Calculated properties

r2SCAN gives ScCu2Ge2 (space group P4/nmm) an average net Bader charge per Sc atom of 1.61 e, an average net Bader charge per Cu atom of -0.30 e and an average net Bader charge per Ge atom of -0.51 e.

r2SCAN predicts that Au3ZnSb2 (space group I4/mmm) has an average net Bader charge per Au atom of -0.58 e, an average net Bader charge per Zn atom of 0.58 e and an average net Bader charge per Sb atom of 0.58 e.

r2SCAN predicts that Ti2AuZn2 (space group P4/mbm) has an average net Bader charge per Ti atom of 1.34 e, an average net Bader charge per Au atom of -1.30 e and an average net Bader charge per Zn atom of -0.69 e.

r2SCAN gives TaNi9Si2 (space group P4/mmm) an average net Bader charge per Ta atom of 1.37 e, an average net Bader charge per Ni atom of -0.24 e and an average net Bader charge per Si atom of 0.38 e.

r2SCAN gives W2RhPt6 (space group C2/m) an average net Bader charge per W atom of 1.15 e, an average net Bader charge per Rh atom of -0.20 e and an average net Bader charge per Pt atom of -0.35 e.

r2SCAN gives TiRh2Sn2 (space group Pmmn) an average net Bader charge per Ti atom of 1.48 e, an average net Bader charge per Rh atom of -1.11 e and an average net Bader charge per Sn atom of 0.37 e.

r²SCAN+rVV10 predicts that Fr3Rb2(O2)4 (space group C2/m) has an average net Bader charge per Fr atom of 0.89 e, an average net Bader charge per Rb atom of 0.84 e and an average net Bader charge per O atom of -0.54 e.

r²SCAN+rVV10 predicts that Cs2HfTe3 (space group Cmcm) has an average net Bader charge per Cs atom of 0.79 e, an average net Bader charge per Hf atom of 1.80 e and an average net Bader charge per Te atom of -1.12 e.